{"compound": "Fe2CoPdN", "space_group": "P4/mmm", "method": "r2SCAN meta-GGA", "interband ε2 (3 eV)": 15, "interband ε2 (5 eV)": 9.0}